First-principles data

Q: What does DFT-PBEsol give for Al1 Sb3 Zr2 (space group P4̄m2)?
A: The electrical resistivity at 300 K is 28.4 μΩ-cm.

Task: estimate the DFT-PBEsol result for Al5 W1 (space group P6₃22).
Answer: electrical resistivity at 300 K 11.4 μΩ-cm